DFT results

When the reaction O-HfCl3* + MeOH → O-HfCl2(OMe)* + HCl (co-reactant's ligand exchange; following O-H* + HfCl4 → O-HfCl3* + HCl; the grafted Hf is bonded to one O and one OH of the surface) on hydroxylated (101) surface of α-cristobalite SiO₂, 4.9 OH nm⁻², all single silanols (lateral cell area of 1.63 nm²) is calculated with ωB97M-V//r²SCAN+rVV10 (remark: not checked against measurements), the energy of adsorption before reaction, with negative values for bound states is -1.20 eV, the reaction energy from separated reactants to separated products is 0.17 eV, the E_rxn at the most stable site found (separated products vs. separated reactants) is 0.03 eV, the ΔE_rxn from the separated reactants to the adsorbed products, prior to desorption is -0.11 eV and the energy cost of desorbing the gaseous product from the surface is 0.27 eV.
When the reaction GeH3SiH3(g) → GeH3* + SiH3* (dissociative adsorption) at two bonded surface atoms (bare Si and bare Si) on H-terminated Si(110) (except at the reaction site) (lateral cell size 1.25 nm²) is calculated with HSE06-D3(BJ)//r²SCAN+rVV10 with a ωB97M-V cluster correction (remark: not checked against measurements), the energy change on reactant adsorption (adsorbed minus separated) is -0.62 eV and the ΔE_rxn (separated reactants → product) is -2.67 eV.